First-principles data

1. Mg2ScSbO6 (space group R3): r²SCAN+rVV10 density 4.74 g cm⁻³, energy above the convex hull of competing phases -4 meV per atom, cohesive energy (E_coh) 5.58 eV atom⁻¹